Computed values

CaZrTiPt2 in I-4m2 by PET-OMAD-S (machine-learned potential) → frequency of the lowest Γ-point optical mode (negative values denote imaginary frequencies) 96.41 cm^-1